Q: What does r2SCAN+rVV10 give for diamond (100) surface, initially bare with (2×1) symmetric dimers, with 15.8 × 10¹⁴ Cl atoms/cm² adsorbed (in-plane supercell area: 1.01 nm2) (remark: a rebuilt layer, which a real surface needn't reach; from a provisional projection; r2SCAN+rVV10's magnetism here may be an artefact)?
A: The mean ICOHP before the modification step for the back bonds to carbon that remain intact, at a lifted surface carbon atom bonded to 1 of the added chlorine atoms is -11.50 eV and the ICOHP_avg of the unbroken back bonds to C following modification (raised surface C bearing 1 added Cl) is -15.43 eV.